Computed values

With ωB97X-D3(BJ), we obtain for the SiHI2 + HF abstraction channel of the gas-phase F + SiH2I2 reaction a length of the reacting Si–H bond in the first reactant of 1.48 angstrom, a Si-H Mayer BO (reacting bond, reactant 1) of 0.94 and a Hirshfeld charge q_Si in reactant 1 of 0.24 e. With ωB97X-D3(BJ), we obtain for the gas-phase ligand exchange SiH2(OCH3)2 + SiH4 → SiH3OCH3 + SiH3OCH3 an interatomic distance R(Si-H) of the newly created bond in the product of 1.48 angstrom, a Mayer bond order between the newly bonded Si and H atoms in the product of 0.96, an interatomic distance R(Si-O) of the newly created bond in the product of 1.65 angstrom, a Mayer bond order between the newly bonded Si and O atoms in the product of 1.13 and a Hirshfeld atomic charge q(Si) in the product of 0.38 e. With B3LYP-D4/C-PCM, we obtain for the first transition state in the aqueous cleavage of the Si-H bond of SiH(NH2)2-H (a cluster model of hydrogen-rich nitride or polysilazane) by water (3 further explicit waters, in pure water, associative path; at this point: Si-O forms and H transfer) a length of the Si–H bond to the leaving group of 1.479 angstrom, an imag. freq. (abs. value) of 278 cm^-1, a r(Si–O, forming) of 2.273 angstrom and an angle of the bond being formed to the leaving-group bond of 81 deg. Calculations on the exchange reaction SiH2(CH3)2(g) + BH3(g) → SiH3CH3(g) + BH2CH3(g) with ωB97X-D3(BJ) yield a length of the new silicon–hydrogen bond in the first reaction product of 1.49 angstrom, a MBO of the newly formed Si–H bond in product 1 of 0.95, a first product's Hirshfeld charge on silicon of 0.31 e, a new B–C bond length in the second product of 1.56 angstrom, a Mayer bond order of the new B-C bond in the second product of 1.16 and a partial atomic charge of boron in the second product (Hirshfeld method) of 0.18 e. With B3LYP-D4/C-PCM, we obtain for the second transition state in the aqueous cleavage of the Si-H bond of Si(SiH3)(SnH3)(OH)-H (a cluster model of SiGeSn) by HF2⁻ (3 further explicit waters, etchant at 1 mol/L, associative path; at this point: Si-H breaks and H transfer) a length of the Si–H bond to the leaving group of 1.814 angstrom and an imag. freq. (abs. value) of 248 cm^-1. With B3LYP-D4/C-PCM, we obtain for the intermediate in the aqueous oxidation of the Si-H bond of SiF3-H by H2SO5 (3 further explicit waters, etchant at 1 mol/L, its parts already together, multistep oxidation; at this point: adduct) a length of the Si–H bond to the leaving group of 1.464 angstrom, a new Si–O bond length of 1.881 angstrom and a ∠(new bond, bond to LG) of 89 deg. With B3LYP-D4/C-PCM, we obtain for the second transition state in the aqueous cleavage of the Si-H bond of Si(SiH3)F2-H (a cluster model of silicon) by HF with H3O⁺ (3 further explicit waters, etchant at 1 mol/L, its parts already together, associative path; at this point: Si-H breaks and H transfer) a length of the Si–H bond to the leaving group of 1.701 angstrom and an imag. freq. (abs. value) of 848 cm^-1. Calculations on the intermediate in the aqueous oxidation of the Si-H bond of SiH(SiH3)F-H (a cluster model of silicon) by HO2⁻ (3 further explicit waters, etchant at 1 mol/L, multistep oxidation; at this point: adduct) with B3LYP-D4/C-PCM yield a length of the Si–H bond to the leaving group of 1.493 angstrom, a new Si–O bond length of 1.846 angstrom and a ∠(new bond, bond to LG) of 92 deg. Calculations on the second transition state in the aqueous cleavage of the Si-H bond of SiH2(GeH3)-H (a cluster model of SiGe) by NH2O⁻ (3 further explicit waters, etchant at 1 mol/L, associative path; at this point: Si-H breaks and H transfer) with B3LYP-D4/C-PCM yield a length of the Si–H bond to the leaving group of 2.086 angstrom and an imag. freq. (abs. value) of 708 cm^-1. With ωB97X-D3(BJ), we obtain for the transition state of the gas-phase protolysis SiH2I2 + PH3 → PH2SiHI2 + H2 (singlet path) a r_Si–H (breaking bond) of 1.80 angstrom, a Mayer bond order for the Si-H bond being cleaved of 0.46, a r_H–P (breaking bond) of 1.54 angstrom, a Mayer bond order for the H-P bond being cleaved of 0.67, a length of the developing silicon–phosphorus bond of 2.25 angstrom and a Si–P Mayer bond order (forming bond) of 0.97. Calculations on TS(RhH(CO)3 + SiHCl3 → RhH2(SiCl3)(CO)3, gas-phase oxidative addition) (S = 0 pathway) with ωB97X-D3(BJ) yield a r_Si–H (breaking bond) of 1.50 angstrom, a Mayer bond order for the Si-H bond being cleaved of 0.78, a length of the developing rhodium–silicon bond of 3.03 angstrom, a Rh–Si Mayer bond order (forming bond) of 0.16, a length of the developing rhodium–hydrogen bond of 1.89 angstrom and a Rh–H Mayer bond order (forming bond) of 0.19. Calculations on the exchange reaction SiH2I2(g) + Ga(CH3)3(g) → SiHI2CH3(g) + GaH(CH3)2(g) with ωB97X-D3(BJ) yield a length of the reacting Si–H bond in the first reactant of 1.48 angstrom, a Si-H Mayer BO (reacting bond, reactant 1) of 0.94, a Hirshfeld charge q_Si in reactant 1 of 0.24 e, a second reactant's reacting Ga–C bond length of 1.97 angstrom, a Mayer bond order (MBO) of the reactive Ga–C bond in the second reactant of 1.03 and a Hirshfeld partial charge on the Ga atom of the second reactant of 0.52 e. With B3LYP-D4/C-PCM, we obtain for the first transition state in the aqueous cleavage of the Si-H bond of SiH2(SiH3)-H (a cluster model of silicon) by NH2O⁻ (3 further explicit waters, etchant at 1 mol/L, associative path; at this point: Si-O forms) a length of the Si–H bond to the leaving group of 1.485 angstrom, an imag. freq. (abs. value) of 51 cm^-1, a r(Si–O, forming) of 3.557 angstrom and an angle of the bond being formed to the leaving-group bond of 62 deg. Calculations on the intermediate in the aqueous cleavage of the Si-H bond of Si(SiH3)2(OH)-H (a cluster model of silicon) by NH2O⁻ (3 further explicit waters, etchant at 1 mol/L, associative path; at this point: adduct) with B3LYP-D4/C-PCM yield a length of the Si–H bond to the leaving group of 1.495 angstrom.